DFT results

r²SCAN ΔSCF on r²SCAN+rVV10 geometries predicts that a Sn atom (bonded to 4 N, and to 2 O of the surface) of intact adsorbed Sn(NMe2)4 on p(2×1)-O/Mo(110) (0.5 ML, threefold hollow) (coverage 0.89 × 10¹⁴ cm⁻²) (remark: its lab check passed, but had no case like this; its calibration, in a metal, may not carry over) has a core-level Sn 3d5/2 binding energy (from the Fermi level, calibrated to one measured line) of 486.20 eV.
r²SCAN ΔSCF on r²SCAN+rVV10 geometries gives a Sn atom (in C8H25N4Sn; bonded to 4 N, and to 2 O of the surface) of reacted Sn(NMe2)4 (turned into C8H25N4Sn (with H from the slab, on Hf and O)) on amorphous HfO₂ with a surface OH density of 6.7 nm⁻² (coverage 0.84 × 10¹⁴ cm⁻²) (remark: its lab check passed, but had no case like this; one small patch, and a learned potential made the glass; its calibration, in a metal, may not carry over; other products may be lower) a core-level Sn 3d5/2 binding energy (from the vacuum level of the adsorbate-free surface, calibrated to one measured line) of 491.13 eV.
HSE06 ΔSCF on r²SCAN+rVV10 geometries gives a Sn atom (in C6H20HfN3O3Sn; bonded to 3 O and N, and to 2 O of the surface) of the adsorbed product of the step Sn-O-H* + Hf(NMe2)4 → Sn-O-Hf(NMe2)3* + HNMe2 (earlier: SnCl4 binds at O-H and loses Cl as HCl, then H2O replaces the grafted group's Cl with OH, releasing HCl (three times)) on α-cristobalite SiO₂(101) with 4.9 Q³ silanols/nm² (coverage 0.61 × 10¹⁴ cm⁻²) (remark: its lab check passed, but had no case like this; its calibration, in a metal, may not carry over; the product may have lower forms; less sure, as electrons probably drifted into a level that the hole pulls down) a core-level Sn 3d5/2 binding energy (from the vacuum level of the adsorbate-free surface, calibrated to one measured line) of 493.03 eV.
r²SCAN ΔSCF on r²SCAN+rVV10 geometries gives a Sn atom (bonded to 4 N, and to 2 Ru of the surface) of intact adsorbed Sn(NMe2)4 on Ru(0001)-p(2×2)-O (θ = 1/4, hcp sites) (coverage 0.99 × 10¹⁴ cm⁻²) (remark: its lab check passed, but had no case like this; its calibration, in a metal, may not carry over; at best metastable, as a reacted form is lower; a bond of the surface opens) a core-level Sn 3d5/2 binding energy (from the Fermi level, calibrated to one measured line) of 485.06 eV.